{"compound": "monoclinic hafnium dioxide", "system": "In-Nb pair (In_Hf–Nb_Hf), charge -1, spin 1/2, about C1 symmetry, nucleus: Hf with 7 O at 2.05 to 2.25 Å, 3.3 Å from the atom with the most spin", "method": "r²SCAN on HSE06 geometries", "integrated spin magnetization in the atom's Voronoi volume [electrons]": 0.000}